First-principles data

(101) face of alpha-cristobalite SiO$_2$ carrying 4.9 hydroxyls per square nanometre as single silanols, C atom (in a molecule with no bond to the surface; bonded to 2 C and Si) of intact adsorbed SiPh(OMe)3, coverage 0.61 per nm²; PBEsol ΔSCF on r2SCAN+rVV10 geometries (remark: its lab check passed, but had no case like this); C 1s BE (vs. E$_{vac}$ of the adsorbate-free surface, one-point calibration to experiment) 290.52 eV
bare Ru(0001) slab, C atom (in C2H6N; bonded to 3 H and N; one of 2 alike) of reacted Sn(NMe2)4 (split into C6H18N3Sn (on Ru) and C2H6N (on Ru)), coverage 0.99 per nm²; RPBE ΔSCF on r2SCAN+rVV10 geometries (remark: its lab check passed, but had no case like this; other products may be lower); C 1s BE (vs. E$_F$, one-point calibration to experiment) 285.18 eV
bare Si(100), with buckled dimers (p(2×2)), C atom (bonded to 2 H, C and Ga; C-C 1.52 Å, C-Ga 2.04 Å) of intact adsorbed GaEt3, coverage 0.85 per nm²; r2SCAN ΔSCF on r2SCAN+rVV10 geometries (remark: its lab check passed, but had no case like this; at best metastable, as a reacted form is lower); C 1s BE (vs. E$_{vac}$ of the adsorbate-free surface, one-point calibration to experiment) 288.11 eV
fluorinated monoclinic HfO2(-111), with 18.3 F per nm², C atom (bonded to 3 H and O) of intact adsorbed MeOH, coverage 0.76 per nm²; r2SCAN ΔSCF on r2SCAN+rVV10 geometries (remark: its lab check passed, but had no case like this; the surface is metastable, as it has a lower form; a bond of the surface opens); C 1s BE (vs. E$_{vac}$ of the adsorbate-free surface, one-point calibration to experiment) 292.98 eV
bare Mo(110) slab, C atom (in C12H11Mo; bonded to H, 2 C and Mo, and to Mo of the surface; C-C 1.43 to 1.47 Å, C-Mo 2.47 Å, C-surface Mo 2.70 Å) of reacted Mo(C6H6)2 (split into C12H11Mo (on Mo) and H (on Mo)), coverage 0.89 per nm²; r2SCAN ΔSCF on r2SCAN+rVV10 geometries (remark: its lab check passed, but had no case like this; other products may be lower); C 1s BE (vs. E$_F$, one-point calibration to experiment) 284.25 eV
bare Ir(111), C atom (bonded to H and 2 C, and to Ir of the surface; one of 2 alike) of intact adsorbed pyrrole, coverage 0.98 per nm²; PBEsol ΔSCF on r2SCAN+rVV10 geometries (remark: its lab check passed, but had no case like this); C 1s BE (vs. E$_F$, one-point calibration to experiment) 284.66 eV
amorphous Al$_2$O$_3$ with 7.2 F atoms/nm², C atom (bonded to H and 2 C; one of 3 alike) of intact adsorbed pyridine, coverage 0.90 per nm²; HSE06 ΔSCF on r2SCAN+rVV10 geometries (remark: its lab check passed, but had no case like this; one small patch, and a learned potential made the glass; the surface is metastable, as it has a lower form); C 1s BE (vs. E$_{vac}$ of the adsorbate-free surface, one-point calibration to experiment) 292.11 eV